First-principles data

At the r2SCAN level, PdAl2 in Fm-3m, No. 225 shows a bulk modulus B of 122 GPa.